{"compound": "NaSr2O6I", "space_group": "R-3", "method": "SevenNet-l3i5+D3(BJ) (machine-learned potential)", "volume per atom [Å^3/atom]": 13.7}